DFT results

CdSn3S4 in No. 99, at a pressure of 6 GPa
functional: rev-vdW-DF2
DOS within ~0.2 eV of EF: 0.248 states/eV per atom

RuCo3Si4 in No. 146, (0001) biaxial strain, ε = -1%
functional: LDA
DOS within ~0.2 eV of EF: 0.689 states/eV per atom
spin polarization near the Fermi level: -12.68 %
highest spin moment of any atom: 0.130 Bohr magnetons

SrSiAs in No. 146
functional: AM05
V/N: 25.3 Å3/atom

RuCo2Ni in P4/mmm
functional: SCAN
DOS within ~0.2 eV of EF: 0.827 states/eV per atom
average Fermi velocity: 3.265 10⁵ m/s
spin polarization near the Fermi level: -25.56 %
highest spin moment of any atom: 1.948 Bohr magnetons